Computed values

| crystal | symmetry | case | theory | remark | result | measured |
|---|---|---|---|---|---|---|
| trigonal Ru$_2$Pt$_7$ | P$\bar{3}$1m | - | hybrid DFT (HSE06) | - | volume 14.7 Å³/atom | - |
| NiRu7 | P-6m2 | -1% biaxial strain in the (10-10) plane | DFT (r2SCAN) | - | volume 13.1 Å³/atom | - |
| tetragonal CaCoAgSi$_2$ | I$\bar{4}$m2 | - | DFT (PBEsol) | - | density of states within about 0.2 eV of the Fermi level 0.694 states/eV per atom; spin polarisation near the Fermi level -14.28 %; shear modulus (Hill average) 50.70 GPa; Young's modulus (Hill average) 131.0 GPa; elastic constant C11 160.8 GPa; elastic constant C12 60.78 GPa | - |
| tetragonal CdGa$_2$Te$_4$ | P$\bar{4}$2m | - | HSE06+BSE | - | median energy of the optical transitions 3.787 eV | - |
| alpha-CV$_2$ | - | pressure: 2.5 GPa | DFT (r2SCAN) | - | computed band gap 0.00 eV | VC0.5 (alloy, orthorhombic, Pbcn) at ambient pressure: band gap = 0 eV (a metal, no gap) |
| orthorhombic WNbPt$_2$ | Cmmm | - | rSCAN | - | volume 15.7 Å³/atom | - |
| Y4ScP5 | I4/m | - | hybrid DFT (HSE06) | - | density of states within about 0.2 eV of the Fermi level 0.053 states/eV per atom | - |
| orthorhombic Mn$_3$Co$_5$ | Pmm2 | +3% (001) biaxial strain | DFT (PBEsol) | - | net moment 0.30 μB/atom | - |
| NiAs-type IrSn | - | +1.5% (11$\bar{2}$0) biaxial strain, out-of-plane dimension fixed | DFT (PBEsol) | - | density of states within about 0.2 eV of the Fermi level 0.401 states/eV per atom; mean Fermi velocity 7.633 10⁵ m/s; energy relative to the unstrained cell 9.652 meV/atom; mean in-plane stress, positive in tension 5.609 GPa | - |
| Mg2Cd2TeSe3 | Fmm2 | - | DFT (PBEsol) | - | energy relative to the C2 order 0.343 meV/atom | - |
| PbSi8C | R3m | - | DFT (PBEsol) | - | bulk modulus 84 GPa | - |
| tetragonal Sr$_3$In$_2$O$_5$Se | P4/mmm | - | DFT (PBEsol) | without LO-TO splitting | top optical phonon 685 cm-1 | - |
| Mg4Pt3Al | P4/mmm | - | PET-OMat-S (machine-learned potential) | - | energy of formation -0.68 eV/atom | - |
| monoclinic GeMoSe$_3$Te | Pm | - | hybrid DFT (HSE06) | doubtful: it includes the strain energy of another functional's geometry | energy of formation -0.14 eV/atom | - |
| Co6SiGe3 | Cm | -3.6% uniaxial strain along [001], other dimensions held | DFT (PBEsol) | - | density of states within about 0.2 eV of the Fermi level 0.419 states/eV per atom; energy relative to the unstrained cell 17.45 meV/atom; uniaxial stress, positive in tension -13.30 GPa | - |
| CoCu | R-3m | at 2 GPa | DFT (PBEsol) | - | computed band gap 0.00 eV | - |
| rhombohedral ScIn$_3$S$_6$ | R$\bar{3}$ | +1% (10$\bar{1}$0) biaxial strain | DFT (PBEsol) | - | mean electron mass 0.14 m_e | - |
| orthorhombic CaAg$_2$ | Imma | -2% (001) biaxial strain | DFT (r2SCAN) | - | computed band gap 0.00 eV | - |
| CrV3C2N2 | P-6m2 | - | MACE-MPA-0 (machine-learned potential) | without LO-TO splitting | top optical phonon 573 cm-1 | - |
| C4S6 | P21/c | at 3 GPa | DSH | - | computed band gap 2.23 eV | - |
| monoclinic AgCu$_2$S$_2$O$_{10}$ | C2/m | -3% [010] uniaxial strain | optPBE-vdW | - | reflectance at 589 nm 10.54 %; refractive index at 589 nm 1.066; extinction coefficient at 589 nm 0.706; refractive index at 193 nm 1.975; extinction coefficient at 193 nm 0.205 | - |
| CsPdC2N2Br | I4/mmm | at 4 GPa | hybrid DFT (HSE06) | - | computed band gap 2.29 eV | - |
| monoclinic Hf$_2$MoWO$_{10}$ | Pm | -0.5% (001) biaxial strain | HSE06@PBE | - | computed smallest direct gap 2.821 eV | - |
| tetragonal NaBaCdP | P4/nmm | - | DFT (PBEsol) | - | volume 27.7 Å³/atom | - |